Calculated properties

Formula	Symmetry	System	Theory	Remark	Result
antiperovskite Fe$_3$PtN	-	-	r²SCAN	-	density of states within about 0.4 eV of the Fermi level 0.696 states/eV per atom; spin polarisation near the Fermi level -75.44 %; shear modulus (Hill average) 73.63 GPa; Young's modulus (Hill average) 198.7 GPa; elastic constant C11 335.6 GPa; elastic constant C12 161.0 GPa
B2 IrAl	-	substitutional Pt on the Ir site (Pt$_\text{Ir}$), 1 in 16	GGA-PBEsol	-	density of states within about 0.4 eV of the Fermi level 0.421 states/eV per atom
orthorhombic As3 Bi1 O4 Se3	Amm2, #38	-	HSE	-	calculated band gap 0.62 eV
Ca3Pd4Sn2	C2/m	-	r²SCAN	-	shortest distance between two atoms 2.672 Å
tetragonal Se1 Ta2	P4/nmm, #129	substitutional Ge on the Ta site (Ge$_\text{Ta}$) (13-fold site), 12.5% Ge	r²SCAN	-	density of states within about 0.4 eV of the Fermi level 0.488 states/eV per atom
MgScPt	-	(001) film, about 8 Å thick (on the ordered crystal's own axes)	r²SCAN	-	density of states within about 0.2 eV of the Fermi level 0.619 states/eV per atom
tetragonal Ag1 F2(100) surface	I4/mcm, #140	8.3 Å film	r²SCAN	-	electron affinity 7.25 eV
monoclinic Al1 C4 Nb2 Ti1	C2/m, #12	-	PET-OMat-S (machine-learned potential)	-	lowest optical phonon at the zone centre (negative if imaginary) 172.2 cm⁻¹
tetragonal Hf2 Rh3 Ti1(101) surface	P4/mmm, #123	8.8 Å film	MS0	-	density of states within about 0.2 eV of the Fermi level 0.841 states/eV per atom
orthorhombic Ga1 O3 V1(010) surface	Cmcm, #63	12.1 Å film	GGA-PBEsol	not the ground state	surface energy 0.93 J/m2
tetragonal Rh2 Ta1(001) surface	I4$_1$/amd, #141	12.0 Å film	LDA	-	work function 5.04 eV
Fe2CoPtNi8	P2/m	Zn substituting for Fe, 1 in 4	PBEsol+DMFT	-	largest lasting moment of a d shell in the paramagnet 2.462 μB; largest instantaneous moment of a d shell 2.711 μB
MgCd5Te6	R3	neutral Cd vacancy (site 3 of 3), 24-atom cell, from the pure elements	MACE-MPA-0 (machine-learned potential)	-	defect formation energy 1.91 eV
tetragonal Hf3 Ir2 Mn1(110) surface	P4/mmm, #123	4.6 Å film	PET-OMat-S (machine-learned potential)	-	surface energy 1.67 J/m2
monoclinic Mg4 S4 Se1 Te1 Zn2	Cm, #8	-	r²SCAN	-	energy of formation -1.31 eV/atom
VO$_2$(R)	-	(101) slab, 9.5 Å film	r²SCAN	-	surface energy 0.97 J/m2